Simulation summary

formula  case  theory  remark  Ta 4f7/2 core-level binding energy relative to E_F (calibrated against one experimental peak) [eV]
clean (100) facet of the cubic polymorph of TaN (distorted structure)  surface Ta atom (bonded to H and 5 N; 0.6 Å below the adsorbate-free surface's top heavy atom; one of 4 alike) beside reacted SiH4 (split into SiH2 (on N and Ta) and 2 × H (on Ta)), adsorbate coverage of 0.65 per nm²  r2SCAN ΔSCF on r2SCAN+rVV10 geometries  its lab check passed, but had no case like this; the thin slab distorts; the surface is metastable, as it has a lower form; the slab is probably too thin, so it may be 0.4 eV off; its calibration, in a metal, may not carry over; other products may be lower  23.70